According to RPBE, a single O adatom on the Ni(111) surface has a shortest adatom–Ni bond length at the global-minimum site of 1.85 angstrom, a Δz from the clean surface's topmost atom, at the most stable binding site of 1.20 angstrom, a Bader partial charge at the energetically preferred site of -0.89 e, a magnitude of the adatom's Hirshfeld magnetic moment (spin only) at the lowest-energy site of 0.14 μB and a ΔE_hcp-fcc of 0.113 eV.